| Crystal | System | Theory | Remark | Result |
|---|---|---|---|---|
| a-HfO₂ slab with 6.7 surface OH per nm² | reaction [C4H9S]* + ZnEt2 → Et* + [C4H9S]ZnEt (ZnEt2 = diethylzinc) at a full inhibitor layer of butanethiol (bound by BuSH + OH* → C4H9S* + H2O; 3.3 per nm²), less one molecule per cell,, 1.19 nm² supercell, gas pressure 10 Pa | transition-state theory on ωB97M-V//r2SCAN+rVV10 | not checked against measurements; one patch of a glass that a learned potential made; the product can fall back, so it assumes a further step that takes 1 s; with estimated vibrations | log10 of the net rate per site in s⁻¹ at 150 °C, ignoring competing reactions -15.1; log10 of the net rate per site in s⁻¹ at 250 °C, ignoring competing reactions -13.4; log10 of the net rate per site in s⁻¹ at 350 °C, ignoring competing reactions -10.5 |
| clean (0001) surface of ruthenium | reaction TiBr4 → TiBr3* + Br* at a full inhibitor layer of (dimethylamino)trimethylsilane (bound by SiMe3(NMe2) → SiC5H14N* + ½ H2; 1.9 per nm²), 1.57 nm² surface unit cell | rev-vdW-DF2//r2SCAN+rVV10 | not checked against measurements; the inhibitors move aside, over an unknown barrier; the top may be a constrained point on the way into the layer | apparent barrier (transition state vs. separated reactants) -0.26 eV; ETS(inhibited) − ETS(uninhibited), each at its best site 3.48 eV |
| bare TiN(100) slab | reaction [C2H5S]* + MoCl5 → Cl* + [C2H5S]MoCl4* at a full inhibitor layer of diethyl sulfide (bound by Et2S → C2H5S* + C2H5*; 2.2 per nm²), 1.78 nm² surface unit cell | optB88-vdW//r2SCAN+rVV10 | not checked against measurements; in the adsorbed product the ligand only bridges to the surface; other bonds change too | reaction energy from the separated reactants to the adsorbed products -3.13 eV |
| amorphous WO₃ surface bearing 4.1 OH groups per square nanometer, a model of the native oxide on W metal | reaction C4H10O3P* + H2 → BuPO3H2 + H* at a full inhibitor layer of butylphosphonic acid (bound by BuPO3H2 + OH* → PC4H10O3* + H2O; 1.4 per nm²), 1.46 nm² surface unit cell | optB88-vdW//r2SCAN+rVV10 | r2SCAN+rVV10 missed its lab check on layers' densities and losses; one patch of a glass that a learned potential made | reaction energy from the separated reactants to the adsorbed products 1.37 eV |
| methylated amorphous SiO2 (a model of SiOCH), with 2.8 Si-CH3 and 1.4 OH per nm² | reaction Ru(acac)2(CO)2 → Ru(acac)2(CO)* + CO (Ru(acac)2(CO)2 = bis(acetylacetonato)dicarbonylruthenium) at a full inhibitor layer of acetic acid (bound by AcOH + OH* → C2H3O2* + H2O; 0.7 per nm²), 1.45 nm² cell | rev-vdW-DF2//r2SCAN+rVV10 | not checked against measurements; crowded by its periodic images; one patch of a glass that a learned potential made; the slab may have a lower form | Ea from the adsorbed state 2.29 eV |
| bare Mo(110) | reaction Ru(tmm)(CO)3 → Ru(tmm)(CO)2* + CO* (Ru(tmm)(CO)3 = tricarbonyl(trimethylenemethane)ruthenium) at a full inhibitor layer of trimethoxy(propyl)silane (bound by Si(nPr)(OMe)3 → SiC5H13O2* + CH2O* + ½ H2; 2.0 per nm²), 1.54 nm² cell, gas at 10 Pa | transition-state theory on optB88-vdW//r2SCAN+rVV10 | not checked against measurements; from a constrained structure, not a true saddle; the inhibitors move aside, over an unknown barrier; the top may be a constrained point on the way into the layer; with estimated vibrations | log10 of the rate constant from the adsorbed state in s⁻¹ at 250 °C 0.5 |
| bare Cu(111) | reaction [C4H9S]* + Ru(tmm)(CO)3 → [C4H9S]Ru(tmm)(CO)2* + CO (Ru(tmm)(CO)3 = tricarbonyl(trimethylenemethane)ruthenium) at a full inhibitor layer of diethyl sulfide (bound by Et2S → C4H9S* + ½ H2; 2.7 per nm²), 1.48 nm² cell, gas at 10 Pa | transition-state theory on optB88-vdW//r2SCAN+rVV10 | not checked against measurements; an unconfirmed saddle; with estimated vibrations | log10 of the rate constant from the adsorbed state in s⁻¹ at 250 °C -2.0; log10 of the reaction probability per surface collision at 250 °C -15.8 |
| amorphous MoO₃ with an OH density of 4.1 nm⁻², as a model of native Mo oxide | reaction Ru(tmm)(CO)3 → Ru(tmm)(CO)2* + CO (Ru(tmm)(CO)3 = tricarbonyl(trimethylenemethane)ruthenium) at a full inhibitor layer of butanethiol (bound by BuSH + OH* → C4H9S* + H2O; 4.1 per nm²), 1.46 nm² surface unit cell | r2SCAN+rVV10 | not checked against measurements; one patch of a glass that a learned potential made | reaction energy from the separated reactants to the adsorbed products 1.20 eV |
| hydroxylated wurtzite ZnO(0001), with 5.6 bridging OH per nm² | reaction HfCp(NMe2)3 → Hf(C5H5)(NMe2)2* + NMe2* (HfCp(NMe2)3 = (cyclopentadienyl)tris(dimethylamido)hafnium), 1.08 nm² cell | r2SCAN+rVV10 | not checked against measurements; the polar slab has an unscreened field | reaction energy from the separated reactants to the adsorbed products, with the surface annealed -2.38 eV |
| bare W(110) | MoF6 adsorbed on a full inhibitor layer of butanethiol (bound by BuSH → C4H9S* + ½ H2; 6.1 per nm²), 1.48 nm² cell | transition-state theory on rev-vdW-DF2//r2SCAN+rVV10 | not checked against measurements; each molecule is taken to wait as the bound ion; the adsorbed precursor is ionized, so this holds only at about one per cell; with estimated vibrations | Ea(molecular desorption, 400 °C) in the Arrhenius rate law 1.20 eV; log10 of the rate coefficient for molecular desorption in s⁻¹ at 250 °C 3.8; log10 of the rate coefficient for molecular desorption in s⁻¹ at 400 °C 6.4; log10 of the rate coefficient for molecular desorption in s⁻¹ at 550 °C 8.0 |
| bare Co(0001) | reaction C2H3O2* + H2 → AcOH + H* at a full inhibitor layer of acetic acid (bound by AcOH → C2H3O2* + ½ H2; 6.8 per nm²), 1.47 nm² cell, gas at 10 Pa | transition-state theory on optB88-vdW//r2SCAN+rVV10 | r2SCAN+rVV10 missed its lab check on layers' densities and losses; includes a rearrangement of the surface; other bonds change too | log10 of the net rate per site in s⁻¹ at 150 °C, ignoring competing reactions -1.7; log10 of the net rate per site in s⁻¹ at 250 °C, ignoring competing reactions -0.8; log10 of the net rate per site in s⁻¹ at 350 °C, ignoring competing reactions -0.2; log10 of the net rate per site in s⁻¹ at 450 °C, ignoring competing reactions 0.2 |
| pristine C54-TiSi₂(001) | reaction Mo(PhEt)2 → C16H19Mo* + H* (by C-H scission; Mo(PhEt)2 = bis(ethylbenzene)molybdenum), 1.57 nm² surface unit cell | r2SCAN+rVV10 | crowded by its periodic images; the slab has a lower form | dTS(C–H) of the bond cleaved in the reaction 1.35 Å; lower bound for the imaginary normal-mode frequency of the first-order saddle point 416 cm^-1; zero-point energy of the transition state less that of the separated reactants -0.15 eV |
| Cl-terminated Si(100)-(2×1), one Cl per surface dimer atom | bis(cyclopentadienyl)ruthenium adsorbed, 1.18 nm² surface unit cell | transition-state theory on rev-vdW-DF2//r2SCAN+rVV10 | not checked against measurements | Ea(molecular desorption, 250 °C) in the Arrhenius rate law 0.38 eV; log10 of the rate coefficient for molecular desorption in s⁻¹ at 150 °C 11.9; log10 of the rate coefficient for molecular desorption in s⁻¹ at 250 °C 12.8 |
| β-Si3N4(0001) with 6.0 OH and 6.0 NH per nm² | bis(ethylbenzene)molybdenum adsorbed, 1.50 nm² cell, gas at 10 Pa | transition-state theory on ωB97M-V//r2SCAN+rVV10 | not checked against measurements; the slab has a lower form | common logarithm of the fraction of sites occupied by the intact molecule at equilibrium at 250 °C, disregarding reactions -5.3 |